Simulation summary

Compound & System & Theory & Result \\
\hline
H-precovered 4H-SiC(0001) surface with bilayer steps, bare only where the reaction needs open sites & reaction SiH3* + H* → SiH2* + H2(g) (elimination from an adsorbed fragment; the group's H leaves with the other site's H) at an atom of a step's edge and a top atom bonded to it (C-SiH3 and Si-H), slab model with a 2.62 nm² lateral cell & r2SCAN+rVV10 & H-H distance at the transition state (a bond that the reaction forms) 0.91 Å; Si-H distance at the transition state (a bond that the reaction breaks, shorter of two) 1.83 Å; Si-H distance at the transition state (a bond that the reaction breaks, longer of two) 2.27 Å; lower bound on the transition state's imaginary frequency 998 cm-1 \\
β-phase Si$_{3}$N$_{4}$(0001) at coverages of 6.0 NH$_{2}$ nm⁻² and 6.0 NH nm⁻² & reaction N-SiH2(NHtBu)* + H → N-SiH(NHtBu)* + H2 (hydrogen abstraction by a radical; following N-H* + SiH2(NHtBu)2 → N-SiH2(NHtBu)* + tBuNH2; the grafted Si is bonded to one NH of the surface), simulation box cross-sectional area: 1.50 nm2 & r2SCAN+rVV10 & H-H distance at the transition state (a bond that the reaction forms) 1.90 Å; Si-H distance at the transition state (a bond that the reaction breaks) 1.51 Å \\
(101) face of α-cristobalite (SiO$_{2}$) bearing 4.9 single silanols (≡Si–OH) per square nanometre & reaction O-H* + GeH4 → O-GeH3* + H2 (first ligand exchange), simulation box cross-sectional area: 1.63 nm2 & r2SCAN+rVV10 & H-H distance at the transition state (a bond that the reaction forms) 1.16 Å; Ge-O distance at the transition state (a bond that the reaction forms) 2.04 Å; O-H distance at the transition state (a bond that the reaction breaks) 1.10 Å; Ge-H distance at the transition state (a bond that the reaction breaks) 1.95 Å; lower bound on the transition state's imaginary frequency 1044 cm-1 \\